1. amorphous In-Ga-Zn-O (In:Ga:Zn = 1:4:1), O atom (bonded to 2 Ga and 1 Zn; 3.72 Å from the defect) at interstitial H (charge -1; as a hydroxyl; nearest metals Zn at 2.4 Å, Ga at 2.4 Å, Ga at 2.4 Å, Ga at 2.5 Å and Ga at 2.7 Å): r2SCAN meta-GGA (remark: not checked against measurements; a learned potential made the glass; metals trap two of the electrons, and in HSE06 such forms are almost never as stable as charge +1; includes a lasting rearrangement of the glass; without the cell's charged background, about 0.2 eV higher per unit of positive charge; with the core hole its sign may differ) initial-state oxygen 1s core-electron binding energy minus its mean value in the film without defects -0.18 eV, initial-state ΔBE(O 1s) vs. the same atom without the defect -0.06 eV